1. Tl2AgHgCl6 in C2/m: r2SCAN+rVV10 average partial charge on thallium by Bader partitioning 0.78 e, average partial charge on silver by Bader partitioning 0.83 e, average partial charge on mercury by Bader partitioning 0.91 e, average partial charge on chlorine by Bader partitioning -0.55 e
2. tungsten bronze BNN in P4bm, No. 100: DFT-r2SCAN average partial charge on sodium by Bader partitioning 0.91 e, average partial charge on barium by Bader partitioning 1.66 e, average partial charge on niobium by Bader partitioning 2.88 e, average partial charge on oxygen by Bader partitioning -1.24 e
3. monoclinic CeNiSb2 in P2_1/m, No. 11: DFT-r2SCAN average partial charge on cerium by Bader partitioning 1.49 e, average partial charge on nickel by Bader partitioning -0.35 e, average partial charge on antimony by Bader partitioning -0.57 e
4. monoclinic Ti9SnO20 in C2/m, No. 12: DFT-r2SCAN average partial charge on titanium by Bader partitioning 2.38 e, average partial charge on tin by Bader partitioning 2.63 e, average partial charge on oxygen by Bader partitioning -1.20 e
5. hexagonal Sc6RhSe2 in P-62m, No. 189: DFT-r2SCAN average partial charge on scandium by Bader partitioning 1.19 e, average partial charge on rhodium by Bader partitioning -3.53 e, average partial charge on selenium by Bader partitioning -1.81 e
6. triclinic CsAg3Cl6 in P1, No. 1: r2SCAN+rVV10 average partial charge on cesium by Bader partitioning 0.87 e, average partial charge on silver by Bader partitioning 0.76 e, average partial charge on chlorine by Bader partitioning -0.53 e
7. tetragonal Ba4P2O in I4mm, No. 107: r2SCAN+rVV10 average partial charge on barium by Bader partitioning 1.34 e, average partial charge on phosphorus by Bader partitioning -1.94 e, average partial charge on oxygen by Bader partitioning -1.47 e
8. tetragonal Ba4SrCa5 in P4/mmm, No. 123: DFT-r2SCAN average partial charge on barium by Bader partitioning 0.64 e, average partial charge on strontium by Bader partitioning 0.87 e, average partial charge on calcium by Bader partitioning -0.69 e